SnSi2CGe2 (space group I-4m2)
functional: HSE06
remark: without LO-TO splitting
highest phonon wavenumber at q = 0 (without LO–TO splitting): 560 cm-1

stannite-type Cu2ZnSnSe4, uniaxially strained by -1.6% along [110]
functional: PBEsol
strain energy per atom: 1.256 meV atom⁻¹
tension-positive uniaxial stress: -1.122 GPa

MgTi3N (space group Pm-3m)
functional: N12
volume: 14.2 Å³/atom

Rb2MgGeO4 (space group I-4)
functional: HSE06
calculated E_gap: 5.24 eV

Cs2PbCl2At2 (space group I4/mmm)
functional: HSE06
calculated smallest direct gap: 3.111 eV

Hg2Be3S5 (space group R3m)
functional: PBEsol
volume: 18.1 Å³/atom

Sn3Se2I2 (space group C2/m)
functional: r²SCAN
harmonic average of the effective mass of holes over crystal directions: 0.251 m_e

Cu2AlSi2 (space group P-3m1)
functional: HSE06
remark: without LO-TO splitting
highest phonon wavenumber at q = 0 (without LO–TO splitting): 297 cm-1